DFT results

Ru(cyclo[CCHCHCHCHCH])(chd)* dissociation on Ru(10$\bar{1}$5) (forming Ru(chd)* + cyclo[CCHCHCHCHCH]*), chd: 1,3-cyclohexadiene by rev-vdW-DF2 => d(Ru–C) at the transition state for the bond being cleaved 3.15 Å, transition-state imaginary-mode wavenumber with immobile slab atoms, sign dropped 47 cm-1, total net Bader charge of the adsorbed species in the TS geometry -0.53 e, zero-point energy correction to the forward activation energy 0.02 eV